Simulation summary

As1 Li3 (space group P63/mmc, hexagonal)
functional: PET-OMAD-S (machine-learned potential)
bulk modulus K: 34 GPa

Pd2 Sn2 Ti1 Zr1 (space group P-4m2, tetragonal)
functional: PBEsol
bulk modulus K: 132 GPa

Ta1 W5 (space group Cmmm, orthorhombic)
functional: EAM (force field)
bulk modulus K: 287 GPa

Al1 Cs1 F4 (space group I-4m2, tetragonal)
functional: PBEsol
bulk modulus K: 17 GPa

rock salt LaAs (space group Fm-3m, cubic)
functional: LDA
bulk modulus K: 77 GPa
measured: bulk modulus 92 GPa

Al2 Ni1 Rh1 (space group P4/mmm, tetragonal)
functional: MACE-MPA-0 (machine-learned potential)
bulk modulus K: 182 GPa

Al1 Bi1 Ga1 P1 (space group Pmm2, orthorhombic)
functional: PBEsol
bulk modulus K: 58 GPa

cubic Ag2O (space group Pn-3m)
functional: PBE
bulk modulus K: 70 GPa